Calculated properties

Ca₂P₂S₆ in No. 14, nitrogen incorporated on the sulfur sublattice, 4e (0.08, 0.19, 0.93)
functional: r2SCAN with HSE06 band edges
unpaired electron count at charge +1: 0.00
unpaired electron count at charge 0: 1
unpaired electron count at charge -1: 0.00